Computed values

With r2SCAN+rVV10+SOC, we obtain for a two-dimensional (2D) nanosheet of SnPtS2Se2 [No. 12] (2 layers) an E_vac − E_VBM of 5.67 eV.
With DFT (PBE), we obtain for the (110) rock-salt magnesia surface (10.4 Å film) an E_vac − E_VBM of 4.65 eV. Measurements on MgO (Fm-3m) find an ionisation energy of 6.7 eV (MIES).
With rev-vdW-DF2, we obtain for a two-dimensional (2D) nanosheet of ScVAs2Br2 [No. 6] (1 layer) (remark: doubtful) an E_vac − E_VBM of 5.68 eV.
With HSE06+D3(BJ)-ATM, we obtain for the (11-20) surface of Ga2PAs [R3m] (9.7 Å film) an E_vac − E_VBM of 5.53 eV.
With DFT (PBE), we obtain for the (11-20) surface of ferroelectric LiTaO3 [R3c] (10.4 Å film) an E_vac − E_VBM of 6.65 eV.
Calculations on a (110)-oriented film of cesium iodide (CsI) (about 11 Å thick) with DFT (PBE) yield an E_vac − E_VBM of 5.16 eV.
Calculations on the (100) rutile-type silicon dioxide surface (6.3 Å film) with HSE06@PBE yield an E_vac − E_VBM of 10.08 eV. Experimentally, SiO2 (amorphous) has an ionisation energy of 9.4 eV.
With RPBE, we obtain for the (010) Cd2ZnTe3 surface [No. 44] (13.5 Å film) an E_vac − E_VBM of 5.12 eV.